| Crystal | Symmetry | System | Functional | Remark | E − E(Pm order, 46% unlike pairs) [meV/atom] |
|---|---|---|---|---|---|
| ordered Mg₀.₃₇₅Zn₀.₆₂₅O | Pm | Pm configuration, 54% heteroatomic pairs | DFT (LDA) | - | -1.251 |
| Mg₂CdZnTe₄ | P1 | - | DFT-PBEsol | doubtful: it includes the strain energy of another functional's geometry | 0.443 |
| Mg₄SSeTe₂ | Pm | Pm configuration, 62% heteroatomic pairs | PET-OMAD-S (machine-learned potential) | - | -19.54 |
| ordered InP₀.₃₇₅As₀.₆₂₅ | Pm | Pm configuration, 54% heteroatomic pairs | DFT (LDA) | doubtful: it includes the strain energy of another functional's geometry | -0.609 |